DFT results

Crystal  Case  Method  Result
gas-phase reaction CoCp(CO) + HOSiH2OSiH2OH → CoH(OSiH2OSiH2OH)Cp(CO)  second reactant: a molecular model of a pair of neighbouring silanols; surface modeled: silica  ωB97X-D3(BJ)  first reactant's Hirshfeld charge on cobalt 0.15 e; separation between the H and O atoms of the second reactant's reacting bond 0.97 angstrom; MBO(H–O) for the reacting bond in the second reactant 0.93
gas-phase reaction CoCp(CO) + C6H5OH → CoH(OC6H5)Cp(CO)  second reactant: a molecular model of a phenolic hydroxyl; surface modeled: an oxidised carbon mask, or a resist  ωB97X-D3(BJ)  first reactant's Hirshfeld charge on cobalt 0.15 e; separation between the H and O atoms of the second reactant's reacting bond 0.96 angstrom; MBO(H–O) for the reacting bond in the second reactant 0.96
the gas-phase oxidative addition Co(CO)3 + N2H4 → Co(NH2)2(CO)3  -  ωB97X-D3(BJ)  first reactant's Hirshfeld charge on cobalt 0.06 e; length of the N-N bond of the second reactant that undergoes reaction 1.42 angstrom; Mayer bond order of the reactive nitrogen–nitrogen bond in reactant 2 1.08; q(N) (Hirshfeld, reacting atom of reactant 2) -0.23 e